With GW (G₀W₀@PBEsol), we obtain for InYAl2N4 (P3m1) (-3% (0001) biaxial strain) a calculated band gap of 2.19 eV.

With DFT (LDA), we obtain for Y2RuCo3 (R-3m) (remark: doubtful) a volume of 14.6 Å³ per atom.